DFT results

Crystal & Space group & Case & Method & Result \\
\hline
orthorhombic CdSiN$_{2}$ & Pna2$_{1}$ & C$_{N}$ (site 2 of 2), 1 of 16 replaced & PBEsol & energy of substitution 3.56 eV \\
cubic Ni$_{6}$Pd$_{2}$N & Fm$\bar{3}$m & (111) slab, 8.4 Å thick film & HSE06 & electron work function 5.13 eV \\